DFT results

| formula | system | method | remark | energy (enthalpy) relative to AcBbA BcCaB stacking [meV per unit cell] | interlayer spacing between the facing atomic planes [Å] |
|---|---|---|---|---|---|
| bilayer of α-In2Se3-type In2S3 (fourfold side down) on α-In2Se3-type In2S3 (fourfold side up) in AcBbA AbBcA stacking | 2 GPa out-of-plane compression, bottom-to-top site notation, anions capitalized | optB86b-vdW | not checked against measurements; a layer's own planes slip at some shifts, so it may keep its form only by symmetry | 211.47 | 3.396 |